compound, system, functional, remark, energy of the heaped or upright form less the flat-lying form [eV]
2-atom Fe cluster on TiN(111) capped by 1 ML O occupying the N sites of the following layer, before reaction with the surface, r2SCAN+rVV10, this method missed its lab check; an idealized termination, 0.63
a 4-atom Nb cluster on α-cristobalite SiO2(101) with 4.9 F per nm², unreacted with the surface, HSE06+D3(BJ)//r2SCAN+rVV10, the same calculation in r2SCAN+rVV10 missed its lab check; rests on an intact structure that is metastable against reacting with the surface, -0.19